Crystal	Method	Remark	Result
gaseous CH3C(CH2)CCH	PBE0-D3(BJ)	-	dipole moment 0.55 D; HOMO energy -7.01 eV; calculated HOMO-LUMO gap 6.17 eV; zero-point energy 235.0 kJ/mol; standard entropy at 298 K 309 J/(mol K)
Cu3Au-type Ir$_{3}$Ti	PBEsol + Boltzmann transport with electron-phonon scattering	the same calculation in r2SCAN missed its lab check	phonon-limited resistivity at 295 K 11.3 μΩ cm; electron mean free path at 295 K, as ρλ over the phonon-limited resistivity 6.74 nm